DFT results

[HSE06] 4H-SiC (#186), complex of substitutional P on the C site and a H interstitial defect (P(C)–H(i)), 4H polytype, charge +1, spin 1/2, on the hexagonal site of C, about Cs symmetry, nucleus: C with 4 Si at 1.85 to 1.89 Å, 3.69 Å from the atom with the most spin (remark: this charge is never the stable one): A_iso(¹³C) = 28.2 MHz, ¹³C anisotropic hyperfine parameter b (A∥ = a + 2b) = 3.19 MHz, net unpaired spin inside the atomic Voronoi polyhedron = 0.033 electrons, site-projected net spin of s character (PAW sphere) = 0.004 electrons, site-projected net spin of p character (PAW sphere) = 0.017 electrons
[r2SCAN on HSE06 geometries] C (#227), complex of interstitial C and a H interstitial defect (C(i)–H(i)), charge 0, spin 1/2, about Cs symmetry, nucleus: C with 1 H at 1.01 Å and 3 C at 1.32 to 1.44 Å, part of the defect, 1.32 Å from the atom with the most spin (remark: in a test radical the isotropic part was over 25% off the all-electron value): A_iso(¹³C) = -26.1 MHz, ¹³C anisotropic hyperfine parameter b (A∥ = a + 2b) = -2.23 MHz